FH3Hf2Te2 in Fmmm; PBEsol (remark: doubtful); mean distance from F to its 2 nearest neighbours 2.042 Å
Cs2LiGaH4F2 in C2/m; PBEsol; mean distance from F to its 2 nearest neighbours 2.010 Å; mean distance from H to its 2 nearest neighbours 1.876 Å